Computed values

Crystal & Symmetry & System & Functional & Remark & Result \\
\hline
CHCCHCHCC adsorbed on Rh(100) & - & - & rev-vdW-DF2 & - & smallest bond length between C of the adsorbate and Rh of the surface 2.00 Å; maximum C–C bond distance in the adsorbate 1.46 Å; intramolecular C–H bond length of the adsorbed species 1.10 Å \\
uncovered AlN (10-10) crystal face & - & etch step *AlCl + Cl2(g) → *AlCl-Cl + Cl (on 1 Al), where Cl is shared with Al (Cl2 splitting its Cl-Cl bond; once the site has reacted with 1 Cl2), 0.93 nm² cell & rev-vdW-DF2//r²SCAN+rVV10 & not checked against measurements; the product is barely a minimum & E(product) − E(separated reactants) -2.68 eV \\
zinc-blende InP & F-43m & Si on In's site next to a vacancy of In, charge -1, spin 1/2, about C1 symmetry, nucleus: In with 4 P at 2.54 to 2.61 Å, 2.55 Å from the atom with the most spin & DD-PBE0 on HSE06 geometries & - & N↑ − N↓ in the atom's Voronoi cell 0.006 electrons \\
chlorinated m-HfO2(-111) with 9.2 Cl/nm² & - & reaction Hf* + 4 Cl* + 3 CH3SH(g) → Hf vacancy + HfCl(SCH3)3(g) + 3 HCl(g) at a top Hf atom (originally bonded to 4 O and 3 Cl), 1.31 nm² cell & HSE06-D3(BJ)//r²SCAN+rVV10 & r2SCAN+rVV10 missed its lab check on which materials etch; includes the strain of a crowded layer; may include a rearrangement of the surface & overall reaction energy, normalised to the number of atoms removed 3.85 eV \\
GaN(0001), with OH on three in four of the top Ga atoms and H2O on the rest & - & reaction O-H* + Ti(NMe2)4 → O-Ti(NMe2)3* + HNMe2 (first ligand exchange), 1.05 nm² cell & ωB97M-V//r²SCAN+rVV10 & not checked against measurements; the polar slab has an unscreened field & adsorption energy before reaction, E(adsorbed) − E(separated) -0.82 eV \\
Si vacancy on the Si-terminated (101) surface of C11b MoSi2 & - & ideal cut, lowest-energy termination & PBEsol + transition-state theory with r²SCAN vibrations & the same calculation in r2SCAN missed its lab check on pure metals' adatoms; this ideal face wouldn't be stable in equilibrium; may not be converged with the cell's size & common logarithm of the surface mass-transport product δD (cm³/s) across [010] in stoichiometric material at 100 °C -51.1; common logarithm of the surface mass-transport product δD (cm³/s) across [010] in stoichiometric material at 300 °C -36.2; common logarithm of the surface mass-transport product δD (cm³/s) across [010] in stoichiometric material at 400 °C -32.1 \\
amorphous 2:1:1 indium-gallium-zinc oxide & - & In atom (bonded to 6 O; 3.82 Å from the defect) at interstitial H (charge -1; as a hydroxyl; nearest metals Ga at 2.2 Å, Zn at 2.3 Å, In at 2.4 Å, In at 3.0 Å and In at 3.0 Å) & r2SCAN meta-GGA & such values missed their lab check, which had only other elements; a learned potential made the glass; it may ionize in a larger cell; metals trap two of the electrons, and in HSE06 such forms are almost never as stable as charge +1 & ¹¹⁵In nuclear quadrupole coupling constant (C_Q) -133 MHz; EFG asymmetry parameter η 0.81 \\
beta-Ga2O3 & C2/m & Cl on O's site next to Li on Ga's site, charge 0, spin 1/2, on the Ga site with 4 O at a mean 1.84 Å and the O site with 3 Ga at a mean 1.91 Å, about C1 symmetry, nucleus: Cl with 1 Li at 2.27 Å and 2 Ga at 2.33 to 2.35 Å, part of the defect, 3.01 Å from the atom with the most spin & r²SCAN on HSE06 geometries & the isotropic part lacks core polarization; in a test radical the isotropic part was over 25% off the all-electron value & ³⁵Cl isotropic hyperfine coupling constant 2.26 MHz; anisotropic HFCC b for ³⁵Cl (A∥ = a_iso + 2b) 3.13 MHz \\
the reaction Al(CH3)3* → Al(CH3)2* + CH3* on Al-terminated γ-TiAl(110) precovered with 6.6 I per nm² & - & 1.37 nm² cell & rev-vdW-DF2 & this method missed its lab check on clean surfaces' barriers; the saddle has no imaginary mode on a rigid slab; the surface itself rearranges; the layer rearranges into a higher form than its reference, and a lower one may exist; may include a further rebuilding of the surface; getting through the layer probably has a higher barrier & saddle-point energy with respect to the gaseous reactant 1.17 eV \\
amorphous 1:1:2 indium-gallium-zinc oxide & - & O atom (bonded to 2 In and 2 Zn; 3.13 Å from the defect) at interstitial H (charge -1; as H on metal; nearest metals Zn at 1.8 Å, Zn at 1.8 Å, Zn at 2.5 Å, Zn at 2.7 Å and In at 3.0 Å) & r2SCAN meta-GGA & such values missed their lab check; a learned potential made the glass; usually not the lowest form at this charge & nuclear quadrupole coupling constant C_Q of ¹⁷O 1.91 MHz; EFG asymmetry parameter η 0.35 \\
dissociation of adsorbed SiH3CH3 into SiH2CH3* and H* on Si-terminated TaSi2(10-12) bearing 7.9 CH3 per nm² & - & 1.53 nm² cell & RPBE//rev-vdW-DF2 & the layer has a lower arrangement that the search missed; the surface itself rearranges; counts from the reactant's rearranged layer; the top may be too high, as its layer is in a higher form than the reactant's; only an estimate, as no saddle converged & saddle-point energy with respect to the gaseous reactant 1.12 eV; coverage-induced shift of the transition-state energy from its clean-surface value, both relative to the gas phase 1.11 eV \\
O-vacancy defect in a-InGaZnO4 cooled at 270 K ps⁻¹ & - & 168-atom sample no. 4 & HSE06 + transition-state theory with r²SCAN prefactors & a learned potential made the glass; not checked against measurements; corrected for the glass's own relaxation & log10 of the frequency factor D0 for diffusion in cm²/s, charge +2, 100–400 °C -1.3 \\
Zn2SnO4 & P4122 & Ga on Sn's site & HSE06 hybrid DFT & the host's gap may be too narrow; not checked against measurements & (+/−) thermodynamic transition level above the valence band edge 0.91 eV; (+/−) thermodynamic transition level below the conduction band edge 2.40 eV \\
NbF5* → NbF4* + F* elementary reaction on Si-terminated NbSi2 ((10-12) facet) with an F precoverage of 13.7 per nm² & - & 1.53 nm² cell & harmonic transition-state theory on optB88-vdW//rev-vdW-DF2 & the same calculation in rev-vdW-DF2 missed its lab check on clean surfaces' barriers; the surface itself rearranges; the layer rearranges into a higher form than its reference, and a lower one may exist; may include a further rebuilding of the surface; no saddle, and the path may rise further; may be too fast, as any rise to the separated fragments isn't counted & log10 of the reactive sticking coefficient at 300 °C, neglecting site blocking by the layer -25.0 \\
reaction AlH2(Me-amd)* → AlH(Me-amd)* + H* on Al/Cu-terminated θ-CuAl2(101) & - & Me-amd: N,N'-dimethylacetamidinate & RPBE//rev-vdW-DF2 & no saddle, as the path falls straight to the products & E_max(proposed path) − E(adsorbed reactant) 0.03 eV; E_max of the proposed path vs. gas-phase reactant -0.22 eV \\
Si(001)-(2×1) surface terminated with hydrogen except at the reaction site & - & band of the Ge-H stretch of GeH bonded to Ge and two Si (one mode per cell) at the reacting site after the step SiH3CH3(g) → SiH2CH3* + H* (at the two atoms of one dimer (bare Ge and bare Ge)), 2.4 nm² cell & DFT (PBEsol) & not checked against measurements; the product may have lower forms & IIR per cell (E ⊥ surface) 18 km/mol \\